First-principles data

| compound | symmetry | functional | remark | LiLaO2–LiSbO2 mixing energy (P4/nmm endmembers as reference) [meV/atom] |
|---|---|---|---|---|
| orthorhombic LaLi2O4Sb | Imma | HSE06 hybrid DFT | doubtful: the cell and its end members may not have kept one structure | 23.16 |